DD-PBE0 gives Hf2CN4 in P-3m1 (+2% uniaxial strain along [0001], other dimensions held) a calculated VBM–CBM gap of 3.52 eV.
HISS gives Ni6Zn2N in Fm-3m a calculated VBM–CBM gap of 0.00 eV.
r2SCAN gives Mg2AgGaTe4 in I-42m, No. 121 (ε = +4.5% along [001], all other strain components zero) a calculated VBM–CBM gap of 1.60 eV.
HISS predicts that CaScPt2Zn in I-4m2 has a calculated VBM–CBM gap of 0.00 eV.
HSE06 predicts that BaBe2P2 in I4/mmm, No. 139 has a calculated VBM–CBM gap of 0.87 eV.
HSE06 predicts that Pt3Ni3Ge2Si in P-62m, No. 189 has a calculated VBM–CBM gap of 0.00 eV.
WC gives Co4Ni4AsP3 in I4mm, No. 107 (at a pressure of 10 GPa) a calculated VBM–CBM gap of 0.00 eV.
HLE17 predicts that LaSb2O4Br in P4/mmm, No. 123 has a calculated VBM–CBM gap of 1.36 eV.
HSE06+D3 gives TeP2O6F2 in P-3 (+0.5% biaxial strain in the (0001) plane) a calculated VBM–CBM gap of 5.09 eV.
WC predicts that Sr4BaTe5 in I4/mmm has a calculated VBM–CBM gap of 1.60 eV.
PBEsol+DMFT gives V3S5Se in P3m1, No. 156 a calculated VBM–CBM gap of 0.00 eV.
r2SCAN+D3(BJ) gives 3R-tantalum carbosulfide a calculated VBM–CBM gap of 0.00 eV.